## trigonal HfTiVS6 (P312, No. 149)
rev-vdW-DF2 results
energy of formation: -1.4 eV/atom

## Zr3Pd2Ni2Bi2Sb2 (Pm)
PET-OMat-S (machine-learned potential) results
energy of formation: -0.5 eV/atom

## monoclinic Ag2Sb2MnS6 (C2/m, No. 12)
MACE-MPA-0 (machine-learned potential) results
energy of formation: -0.2 eV/atom

## cubic Ag7Cd (Fm-3m, No. 225)
r²SCAN results
energy of formation: 0.0 eV/atom

## tetragonal NaBiTi2O6 (BNT) (P4mm, No. 99)
BLYP results
remark: doubtful: it includes the strain energy of another functional's geometry
energy of formation: -2.6 eV/atom

## monoclinic Ta4RuCo7 (P2/m, No. 10)
GAM results
remark: doubtful: it includes the strain energy of another functional's geometry
energy of formation: 0.0 eV/atom

## orthorhombic Y4IrS3 (Cmmm, No. 65)
TM results
remark: doubtful: it includes the strain energy of another functional's geometry
energy of formation: -1.7 eV/atom

## orthorhombic Zr5NbC2As2 (Amm2, No. 38)
PET-OMat-S (machine-learned potential) results
energy of formation: -1.0 eV/atom